* Cd1 Pb4 Te5 (space group I4/mmm): PET-OMAD-S (machine-learned potential) volume 32.2 Å³ per atom